orthorhombic PdSi(111)/tetragonal BAsO4(100) contact by r2SCAN+rVV10 with HSE06 band edges (remark: this method failed a lab check: a barrier's change between two metals on one substrate) → Φ_Bn 1.33 eV, Φ_Bp 5.42 eV
face-centered cubic Ag(111) on cubic Rb2O(111) by r2SCAN+rVV10 (remark: this method failed a lab check: work of separation) → work of separation 0.504 J/m^2
cubic GaP(110)/rhombohedral RbNdO2(10-14) stack by r2SCAN+rVV10 with HSE06 band edges (remark: 4f levels left out) → VBO (film relative to the substrate) 1.05 eV, CBO (film relative to the substrate) -1.53 eV
In2Se3-tet/MoS2 bilayer by r2SCAN+rVV10 with HSE06 band edges → CBO (top layer relative to the bottom layer) 0.171 eV
hexagonal Ru2B3(10-10) on fcc Au(110), coincidence cell 3 by r2SCAN+rVV10 → work of separation 2.70 J/m^2, minimum interfacial distance 2.15 Å, work function of the film minus that of the substrate -0.00483 eV
monoclinic CdCa2As2 in Cm, No. 8 by derived from HSE06 and from an estimate of the branch point (r2SCAN) → shifted branch point energy E_BP measured from the valence band edge 0.478 eV
monoclinic BaAs2P in C2/m, No. 12 by HSE06 → computed smallest direct gap 1.49 eV, computed band-gap energy (incl. SOC) 0.95 eV
Fm-3m Al(100) on I222 Ag2BaSnSe4(010) by r2SCAN+rVV10 with HSE06 band edges (remark: this method failed a lab check: a barrier's change between two metals on one substrate) → Φ_Bn 0.824 eV, Φ_Bp 0.0484 eV
CrB-type TaB(010) on D88 Ti5Si3(10-11), coincidence cell 2 by r2SCAN+rVV10 → work of separation 5.18 J/m^2, minimum interfacial distance 2.47 Å, work function of the film minus that of the substrate 0.922 eV
rhombohedral PdCoO2(01-12) on delafossite PtCoO2(01-12) by r2SCAN+rVV10 → work of separation 3.64 J/m^2, minimum interfacial distance 1.88 Å, work function of the film minus that of the substrate -0.0132 eV
monoclinic sodium trihydrogen selenite (NaH3Se2O6) in P21/c, No. 14 by r2SCAN+rVV10 → volume per atom 11.4 A^3/atom
Pnma TlAgTe(001) on P3121 Se(10-10) by r2SCAN+rVV10 → work of separation 0.408 J/m^2, minimum interfacial distance 2.75 Å, interface dipole potential -0.143 eV